{"formula": "triclinic ZrHf3Sr4O12", "sg": "P-1, triclinic", "case": "neutral v_{O}, 2i site at (0.43, 0.48, 0.75), O-rich conditions", "xc": "r2SCAN", "formation energy of the unrelaxed defect [eV]": 7.17, "total moment difference (final − initial) [Bohr magnetons]": 0.0}
{"formula": "PbFe2(AsO4)2(OH)2", "sg": "C2/m", "case": "(20-1) surface, ending in O over O, As, H and O, from the bulk band edges", "xc": "HSE06", "IP [eV]": 9.24}